We ran DFT-HSE06 on Zr interstitial migration in α-quartz GeO$_2$ (P3$_1$21, #152) (q=+4) and found that its migration barrier along [0 0 1] is 1.07 eV.

We ran DFT-HSE06 on the (10-2) surface of Sr3W2O9 (C2/c) (ending in O over O and O, from the bulk band edges) and found that its ionization energy is 7.8 eV.

When a missing O atom in Ba$_2$Mg(BO$_3$)$_2$ (R$\bar{3}$m, #166) is calculated with DFT-HSE06, the (-/2-) charge transition level above the VBM is 5.36 eV and the (-/2-) charge transition level below the CBM is 1.25 eV.

We ran r2SCAN+rVV10 on Ca$_3$AsCl$_3$ (Pm$\bar{3}$m, #221) and found that its volume per atom is 27 A^3/atom.